Y2Ni7Al12 (space group P-6) / r2SCAN / wavelength of the dip in reflectivity: 440 nm / reflectivity at the dip: 48 %
ytterbium nickel borocarbide (space group I4/mmm) / r2SCAN / wavelength of the dip in reflectivity: 480 nm / reflectivity at the dip: 49 %
F9Li2Rb3Zn (space group P-3m1) / r2SCAN / wavelength of the dip in reflectivity: 670 nm / reflectivity at the dip: 1 %
Sr3Ga4Al7 (space group C2/m) / r2SCAN / wavelength of the dip in reflectivity: 740 nm / reflectivity at the dip: 60 %
Cu3Hf2In2Ni (space group P3m1) / r2SCAN / wavelength of the dip in reflectivity: 730 nm / reflectivity at the dip: 43 %
AuNiSe2 (space group P6_3/mmc) / r2SCAN / wavelength of the dip in reflectivity: 670 nm / reflectivity at the dip: 31 %
GaNiV4 (space group Cmmm) / r2SCAN / wavelength of the dip in reflectivity: 540 nm / reflectivity at the dip: 52 %
OSn2Sr2Y2 (space group I4/mmm) / r2SCAN / wavelength of the dip in reflectivity: 650 nm / reflectivity at the dip: 35 %
FeMoV4 (space group P4/mmm) / r2SCAN / wavelength of the dip in reflectivity: 430 nm / reflectivity at the dip: 55 %
MnNiPdPt (space group Pmmm) / r2SCAN / wavelength of the dip in reflectivity: 660 nm / reflectivity at the dip: 54 %
B6Ga3Ni20 (space group Fm-3m) / r2SCAN / wavelength of the dip in reflectivity: 450 nm / reflectivity at the dip: 43 %
BaAgAu2Ga2 (space group P-3m1) / r2SCAN / wavelength of the dip in reflectivity: 460 nm / reflectivity at the dip: 49 %
Fe2Hf3Ru (space group P4/mmm) / r2SCAN / wavelength of the dip in reflectivity: 540 nm / reflectivity at the dip: 47 %
C2SSc4Sn (space group P-6m2) / r2SCAN / wavelength of the dip in reflectivity: 420 nm / reflectivity at the dip: 34 %
Ca2IrCu (space group Amm2) / r2SCAN / wavelength of the dip in reflectivity: 430 nm / reflectivity at the dip: 43 %
KS2Zr (space group R-3m) / r2SCAN / wavelength of the dip in reflectivity: 660 nm / reflectivity at the dip: 8 %
ZrTi5N6 (space group C2/m) / r2SCAN / wavelength of the dip in reflectivity: 420 nm / reflectivity at the dip: 10 %
CaLaCuAg (space group F-43m) / r2SCAN / wavelength of the dip in reflectivity: 620 nm / reflectivity at the dip: 35 %
CaIrSi2Zn (space group I-4m2) / r2SCAN / wavelength of the dip in reflectivity: 510 nm / reflectivity at the dip: 38 %
Ga2NOSc6 (space group Fm-3m) / r2SCAN / wavelength of the dip in reflectivity: 570 nm / reflectivity at the dip: 46 %
Ru2Zn3 (space group P4132) / r2SCAN / wavelength of the dip in reflectivity: 690 nm / reflectivity at the dip: 54 %
C2PSbZr4 (space group P-6m2) / r2SCAN / wavelength of the dip in reflectivity: 420 nm / reflectivity at the dip: 38 %
Al4InPd5 (space group P4/mmm) / r2SCAN / wavelength of the dip in reflectivity: 550 nm / reflectivity at the dip: 33 %
GaIn (space group C2/m) / r2SCAN / wavelength of the dip in reflectivity: 700 nm / reflectivity at the dip: 78 %